First-principles data

## triclinic V₂SiSe₅ [P1, No. 1]
r2SCAN+rVV10 results
net magnetic moment μ: 0.33 μ_B/atom

## monoclinic V₃PdSb₃ [C2/c, No. 15]
r2SCAN+rVV10 results
net magnetic moment μ: 0.14 μ_B/atom

## Cu5Ti5Ta4VO25 [P21]
r2SCAN results
net magnetic moment μ: 0.00 μ_B/atom

## orthorhombic LaInGa₂O₆ [Pnma, No. 62]
r2SCAN results
net magnetic moment μ: 0.00 μ_B/atom

## monoclinic SrSnNbN₃ [P2₁/c, No. 14]
r2SCAN+rVV10 results
net magnetic moment μ: 0.00 μ_B/atom

## Y2Cr2C3 [C2/m]
r2SCAN results
net magnetic moment μ: 0.00 μ_B/atom

## rhombohedral Nb₃As₄ [R3̄m, No. 166]
r2SCAN+rVV10 results
net magnetic moment μ: 0.00 μ_B/atom

## hexagonal NiPd [P6̄m2, No. 187]
r2SCAN results
net magnetic moment μ: 0.58 μ_B/atom